Calculated properties

With rev-vdW-DF2, we obtain for Pt at the Bi position in skippenite (Bi₂Se₂Te) (1 out of 14) (remark: doubtful) a substitution energy of 1.03 eV.